| formula | case | method | remark | result |
|---|---|---|---|---|
| baddeleyite (ZrO<sub>2</sub>) | Si-for-Zr substitution, charge 0, C1 symmetry, local vibrational mode: the highest of 3, mainly a stretch of O-Si | r²SCAN | its lab check passed, but had no case like this; the structure may be metastable in r2SCAN | isotope shift of the harmonic wavenumber (³⁰Si in place of ²⁸Si at the defect's Si) -9.1 cm-1; isotope shift of the harmonic wavenumber (¹⁸O in place of ¹⁶O at an O 1.64 Å from the defect's Si) -26.0 cm-1 |
| hydroxylated (0001) face of hexagonal wurtzite ZnO with OH in bridging positions at 5.6 groups per nm² | reaction SiMe3(NMe2) → SiMe3* + NMe2* (SiMe3(NMe2) = (dimethylamino)trimethylsilane), slab cell with a surface area of 1.08 nm² | HSE06-D3(BJ)//r2SCAN+rVV10 | r2SCAN+rVV10 missed its lab check on barriers; the polar slab has an unscreened field; the saddle may be that of another motion | transition-state energy (relative to the separated reactants) -0.38 eV |